Computed values

Q: What does r2SCAN give for Cr2NiIn [C2/m, No. 12]?
A: The heat of formation is -0.01 eV per atom.

Q: What does r2SCAN give for Pd2TiTl [Fm-3m, No. 225]?
A: The bulk modulus B0 is 151 GPa.

Task: estimate the HSE06 result for AgCuFe2Se4 [I-4, No. 82].
Answer: largest atomic magnetic moment 3.73 Bohr magnetons and saturation magnetization 0.00 T

Task: estimate the r2SCAN+rVV10 result for ZnCoSe2(1 1 0) [P-4m2, No. 115] (remark: may be polar).
Answer: surface energy σ 1.14 J/m^2

Q: What does r2SCAN+rVV10 give for Pt3Se2 [Cmmm]?
A: The calculated density is 12.08 g/cm3, the energy above the lowest-energy combination of other phases is 107 meV/atom, the crystal binding energy relative to isolated atoms is 4.97 eV per atom and the D(EF) is 0.32 per eV per atom.

Q: What does PBEsol give for ScV4Pt5(1 0 0) [P4/m, No. 83]?
A: The surface energy σ is 2.64 J/m^2.

Q: What does r2SCAN+U give for CoPtGa2O6 [Pcca, No. 54]?
A: The atomic volume is 10.4 Å³ per atom.

Q: What does r2SCAN give for Cd4Nb2O9 [P-3c1, No. 165]?
A: The atomic volume is 13.0 Å³ per atom.

Task: estimate the r2SCAN result for Pd3InSi4 [P-62m, No. 189].
Answer: magnetic moment 0.00 Bohr magnetons per atom

Task: estimate the r2SCAN+rVV10 result for GeSe3 [C2/m, No. 12].
Answer: calculated density 4.39 g/cm3, energy above the lowest-energy combination of other phases 154 meV/atom and crystal binding energy relative to isolated atoms 3.11 eV per atom
Measurements on GeSe3 (amorphous) find a density of 4.355 g/cm³ (293 K).

Q: What does PBEsol give for the (10-12) surface of MgVMo3N6 [P-6c2]?
A: The surface energy σ is 2.24 J/m^2.

Task: estimate the r2SCAN result for Fe2S3 [Cc, No. 9].
Answer: calculated density 3.24 g/cm3 and crystal binding energy relative to isolated atoms 4.11 eV per atom
When Fe2S3 (phase not stated) is measured, the density is 4.3 g/cm³ (293 K).

Task: estimate the r2SCAN result for NbIn5Al [Pmm2, No. 25].
Answer: atomic volume 23.6 Å³ per atom

Task: estimate the r2SCAN+rVV10 result for CmPS3 [P21/c, No. 14].
Answer: calculated VBM–CBM gap 1.56 eV

Task: estimate the PBEsol+DMFT at 600 K with a fixed double counting result for Cu9GeV3Se12 [Cmm2, No. 35] (double counting: fixed, bands: pbesol, kelvin: 600).
Answer: proportion of states on the magnetic ions at the poorer edge of the DMFT band gap, defined as 0 if the gap is absent or set by a broad band 0.00 %

Q: What does r2SCAN give for LaNdCo3 [Cmc21, No. 36]?
A: The heat of formation is -0.02 eV per atom.

Task: estimate the r2SCAN+rVV10 result for AuGa3O6 [P2/m].
Answer: magnetic moment 0.00 Bohr magnetons per atom

Task: estimate the r2SCAN+rVV10 result for CoAu2Mo2Te5 [P21/m, No. 11].
Answer: heat of formation -0.14 eV per atom

Q: What does a learned potential, on a structure that the potential relaxed and DFT didn't give for FePt6AlB [P4/nmm]?
A: The V_MLIP (MLIP-relaxed geometry, not DFT-relaxed) is 14.07 Å³ per atom, the E_f (MLIP energy and geometry, not DFT-relaxed) is -0.380 eV per atom and the ΔE_MLIP vs. competing phases (MLIP-relaxed, not DFT-relaxed) is 64 meV/atom.

Task: estimate the r2SCAN result for VMo2Cr [Pmna].
Answer: atomic volume 14.5 Å³ per atom

Q: What does r2SCAN+DMFT at 600 K with a fixed double counting give for FePdSb4 [P21/c, No. 14] (double counting: fixed, bands: r2scan, kelvin: 600)?
A: The proportion of states on the magnetic ions at the poorer edge of the DMFT band gap, defined as 0 if the gap is absent or set by a broad band is 0.00 %.

Q: What does r2SCAN give for KMn3CuAs3 [P4mm, No. 99]?
A: The bulk modulus B0 is 36 GPa.

Task: estimate the r2SCAN result for Li2Ti2NbN5 [C2/m] (no spin).
Answer: calculated VBM–CBM gap 0.72 eV

Task: estimate the r2SCAN+rVV10 result for Ag2Bi4Se7 [R-3m, No. 166].
Answer: calculated density 7.79 g/cm3, energy above the lowest-energy combination of other phases 39 meV/atom, crystal binding energy relative to isolated atoms 3.06 eV per atom and D(EF) 0.05 per eV per atom